Compound; System; Theory; Clamped-ion e33 [C/m²]; Internal-strain contribution to the piezoelectric constant e33 [C/m²]; C33 at fixed internal atomic coordinates [GPa]
Tb-substituted polar orthorhombic HfO2 with Tb on 6.25% of cation sites and 1.56% of the O sites vacant to compensate it; fully relaxed, one Hf30Tb2O63 special quasirandom structure (SQS), single-domain, x_1 along the long axis and x_3 along P, with P referenced to fluorite; r2SCAN+rVV10; 0.58; -1.98; 442
wurtzite Zn0.67Mg0.33O with Ca on 16.7% of the cation sites; stress-free, one quasi-random Zn24Mg16Ca8O48 cell, single domain; r2SCAN+rVV10; -0.39; 2.23; 249
Mg-substituted polar orthorhombic Hf0.25Zr0.75O2 with Mg on 3.12% of cation sites and 1.56% of the O sites vacant to compensate it; fully relaxed, one Zr24Hf7MgO63 special quasirandom structure (SQS), single-domain, x_1 along the long axis and x_3 along P, with P referenced to fluorite; r2SCAN+rVV10; 0.61; -2.03; 425